DFT results

DFT (LDA) predicts that P42/nmc tetragonal ZrO2 containing 6.25% titanium on the metal sites (polar-phase (001) in-plane lattice, ε_∥ = -2%, this phase in its lowest-energy epitaxial orientation, single quasirandom Zr30Ti2O64 supercell) (remark: not checked against measurements) has a short lattice constant of the pseudocubic cell of 4.895 angstrom, an intermediate edge length of the pseudocubic cell of 5.097 angstrom and a longest pseudocubic lattice parameter of 5.143 angstrom.
DFT (LDA) gives monoclinic P21/c ZrO2 with 12.5% of the cation sites substituted by Nb and 3.12% left vacant for charge compensation (fully relaxed, single Zr27Nb4O64 SQS) (remark: not checked against measurements) a short lattice constant of the pseudocubic cell of 5.062 angstrom, an intermediate edge length of the pseudocubic cell of 5.168 angstrom and a longest pseudocubic lattice parameter of 5.212 angstrom.
DFT-HSE06 gives monoclinic (P21/c) ZrO2 with N on 3.12% of the anion sites and H on 3.12% of the anion sites (unstrained Zr32O60N2H2 supercell) (remark: not checked against measurements) a short lattice constant of the pseudocubic cell of 5.158 angstrom, an intermediate edge length of the pseudocubic cell of 5.194 angstrom and a longest pseudocubic lattice parameter of 5.321 angstrom.
DFT-r2SCAN gives tetragonal ZrO2:Y,V (P42/nmc, 3.12% Y and 3.12% V relative to all cations) (fully relaxed, single Zr30YVO64 SQS) (remark: not checked against measurements) a short lattice constant of the pseudocubic cell of 5.098 angstrom, an intermediate edge length of the pseudocubic cell of 5.103 angstrom and a longest pseudocubic lattice parameter of 5.226 angstrom.
r2SCAN+rVV10 gives antipolar HfO2 (orthorhombic, Pbca, No. 61) with cation-site occupancies of 12.5% Al and 6.25% Ce and a compensating O-site vacancy fraction of 3.12% (fully relaxed, single Hf26Al4Ce2O62 SQS) (remark: not checked against measurements) a short lattice constant of the pseudocubic cell of 5.002 angstrom, an intermediate edge length of the pseudocubic cell of 5.040 angstrom and a longest pseudocubic lattice parameter of 5.149 angstrom.
DFT-PBEsol predicts that antipolar orthorhombic (Pbca) ZrO2 doped with 6.25 cat.% Si (polar-phase (001) in-plane lattice, ε_∥ = -1%, this phase in its lowest-energy epitaxial orientation, single quasirandom Zr30Si2O64 supercell) (remark: not checked against measurements) has a short lattice constant of the pseudocubic cell of 4.988 angstrom, an intermediate edge length of the pseudocubic cell of 5.063 angstrom and a longest pseudocubic lattice parameter of 5.237 angstrom.
DFT-PBEsol predicts that P42/nmc-phase Hf0.5Zr0.5O2 with 12.5% Al and 6.25% Ce cation substitution, compensated by vacancies on 3.12% of the O sites (fully relaxed, single Hf13Zr13Al4Ce2O62 SQS) (remark: not checked against measurements; the tetragonal cell is distorted, and is tetragonal only on average) has a short lattice constant of the pseudocubic cell of 5.064 angstrom, an intermediate edge length of the pseudocubic cell of 5.069 angstrom and a longest pseudocubic lattice parameter of 5.191 angstrom.
r2SCAN+rVV10 predicts that tetragonal (P42/nmc) Hf0.5Zr0.5O2 (clamped to the polar phase's (101) plane at +3% biaxial strain, in its own lowest orientation, one quasi-random Hf16Zr16O64 cell) (remark: not checked against measurements; the tetragonal cell is distorted, and is tetragonal only on average) has a short lattice constant of the pseudocubic cell of 5.055 angstrom, an intermediate edge length of the pseudocubic cell of 5.191 angstrom and a longest pseudocubic lattice parameter of 5.207 angstrom.
DFT (LDA) predicts that In/Nb co-substituted HfO2 (monoclinic, P21/c) with cation fractions of 6.25% and 6.25%, respectively (fully relaxed, single Hf28In2Nb2O64 SQS) (remark: not checked against measurements) has a short lattice constant of the pseudocubic cell of 5.045 angstrom, an intermediate edge length of the pseudocubic cell of 5.141 angstrom and a longest pseudocubic lattice parameter of 5.212 angstrom.
DFT (LDA) predicts that antipolar orthorhombic (Pbca) ZrO2 with Dy on 6.25% of the cation sites and compensating vacancies on 1.56% of the O sites (stress-free, one quasi-random Zr30Dy2O63 cell) (remark: not checked against measurements) has a short lattice constant of the pseudocubic cell of 5.004 angstrom, an intermediate edge length of the pseudocubic cell of 5.060 angstrom and a longest pseudocubic lattice parameter of 5.222 angstrom.
DFT (LDA) predicts that ZrO2 (monoclinic, P21/c) (lattice-matched to the polar phase's (111) plane under -3% biaxial strain, in its own preferred orientation by energy) (remark: not checked against measurements) has a short lattice constant of the pseudocubic cell of 5.056 angstrom, an intermediate edge length of the pseudocubic cell of 5.079 angstrom and a longest pseudocubic lattice parameter of 5.193 angstrom.
DFT-r2SCAN predicts that antipolar orthorhombic (Pbca) HfO2 (clamped to the polar phase's (111) plane at -2% biaxial strain, in its own lowest orientation) (remark: not checked against measurements) has a short lattice constant of the pseudocubic cell of 4.974 angstrom, an intermediate edge length of the pseudocubic cell of 5.027 angstrom and a longest pseudocubic lattice parameter of 5.194 angstrom.